{"formula": "scandium aluminate (ScAlO3)", "sg": "C2/m, no. 12", "xc": "MACE-MPA-0 (machine-learned potential)", "formation energy from the elements [eV atom⁻¹]": -3.43}
{"formula": "Sn2S3Se", "sg": "Imm2", "case": "-1.2% uniaxial strain along [100]", "xc": "PBEsol", "effective mass of electrons [m0]": 0.36}
{"formula": "Sn4NbS8Se2", "sg": "P3m1, no. 156", "xc": "r2SCAN", "average DOS within approximately ±0.4 eV of the Fermi level [states/eV per atom]": 0.162}
{"formula": "sodium lanthanum titanate (NaLaTi2O6)", "sg": "I-42m, no. 121", "case": "[110]–[001] shear strain: +3%", "xc": "LDA", "calculated VBM–CBM gap [eV]": 1.97}
{"formula": "LaEuAl8", "sg": "Cmmm", "xc": "r2SCAN+D3(BJ)", "calculated VBM–CBM gap [eV]": 0.00}
{"formula": "cuprous oxide (Cu2O)", "sg": "Pn-3m, no. 224", "xc": "PBE", "harmonic average of the effective mass of holes over crystal directions [m0]": 0.447, "experimental value": "hole mass = 0.58 m_e (cyclotron resonance)"}
{"formula": "Y2Zr3Al3", "sg": "Amm2", "xc": "LAK", "average DOS within approximately ±0.2 eV of the Fermi level [states/eV per atom]": 0.718}
{"formula": "TiSn2S6", "case": "sheet", "xc": "LDA", "calculated Eg^dir [eV]": 0.861}